First-principles data

Compound; Symmetry; Case; Method; Remark; Result
C4Ta2WZr(100) surface; I-4m2, #119; slab thickness = 11.2 Å; r²SCAN+SOC; -; density of states within about 0.2 eV of the Fermi level 0.295 states/eV per atom
HfP3Y2; C2/m, #12; -; BEEF-vdW; -; volume 21 Å³/atom
Sb5Sc8Sn; I-4, #82; substitutional Bi impurity at the Sb site (Bi_Sb) (site 1 of 2), substitution level 1/10; HISS; doubtful: the cells may differ in a second way, such as a distortion that only some of them made, so their differences needn't come from the stated change; density of states within about 0.4 eV of the Fermi level 0.757 states/eV per atom
P3Pd4Sr2; I-4m2, #119; substitutional Te impurity at the P site (Te_P) (4-fold site), substitution level 1/15; r2SCAN meta-GGA; -; density of states within about 0.4 eV of the Fermi level 0.373 states/eV per atom
Ta4Nb2C3; P3m1; N substituting for C (site 1 of 3), 1 in 12; optB88-vdW; doubtful: it includes the strain energy of another functional's geometry; substitution energy -1.1 eV
AgAu6Zr; C2/m, #12; neutral vacancy on the Ag sublattice (V_Ag), supercell size: 32 atoms, reference: pure elements; SevenNet-0 (machine-learned potential); -; formation energy 0.4 eV
IrPt3Si4; Pm, #6; -; DFT (PBEsol); -; formation energy -0.8 eV/atom
Ag2Al; C2/c; (001) surface, 4.6 Å film; r2SCAN meta-GGA; -; work function 4.6 eV